rVV10 run on ordered Al₀.₅Ga₀.₅S (Cm) finished: lowest optical-branch frequency at the BZ center (negative for an imaginary mode) = 75.23 1/cm
HSE06 run on Hf₂Ti₂NbN₅ (R3̄m) finished: DOS within ~0.2 eV of EF = 0.268 states/eV per atom
WC run on TiFePt2 (I4/mmm) finished: DOS within ~0.2 eV of EF = 0.608 states/eV per atom, mean Fermi speed = 4.120 10⁵ m/s, spin polarisation in the vicinity of the Fermi level = -31.76 %, max. atomic spin moment ms = 2.681 Bohr magnetons
TM run on In₃Ga₃PSb₅ (Pmm2), -2.4% biaxial strain in the (001) plane finished: DOS within ~0.4 eV of EF = 0.375 states/eV per atom